We ran HISS on Nb2Co3Zn2 in #166 (FM) and found that its mean density of states in a window of roughly ±0.4 eV centred on E_F is 0.353 states/eV per atom, its spin polarisation of the electronic states near the Fermi level is 10.20 % and its maximum atom-resolved spin moment is 1.829 μ_B.

We ran MACE-MPA-0 (machine-learned potential) on α-Li2O and found that its polycrystalline longitudinal elastic wave velocity v_l is 9.065 km s⁻¹, its aggregate shear-wave velocity V_S is 5.422 km s⁻¹ and its Debye characteristic temperature from elastic data is 877.0 K.

When C34H44 in P-1 is calculated with HSE06+D3 (remark: doubtful), the average electron effective mass is 4.55 m0.

We ran r2SCAN+SOC on Pb2ZrO2Se2 in #139 (+2% strain applied along the [110] axis) and found that its cell volume per atom is 20.7 Å³/atom.

When Mn4Pt2CuAg in C222 is calculated with DFT-PBEsol, the formation energy is -0.11 eV per atom.

When GaAl3N2As2 in Cm (-0.5% biaxial strain in the (010) plane) is calculated with DFT-PBEsol, the mean density of states in a window of roughly ±0.2 eV centred on E_F is 0.035 states/eV per atom, the elastic strain energy is 0.329 meV per atom and the average in-plane stress (σ_xx + σ_yy)/2 (tensile > 0) is -0.758 GPa.

We ran r2SCAN+D3(BJ) on VPt2S2Se4 in #164 (spin polarization neglected) and found that its a is 3.586 Å, its c-axis length is 16.32 Å, its density is 7.504 g cm⁻³ and its mean NN distance is 2.469 Å.

We ran DFT-PBEsol on Pt4Ag3Sn in #139 (remark: doubtful: two programs disagree under PBEsol) and found that its index of refraction at 193 nm is 1.582.